Computed values

Al1 In1 N3 Sc1 (space group #9); DFT (PBE); volume: 13 Å³/atom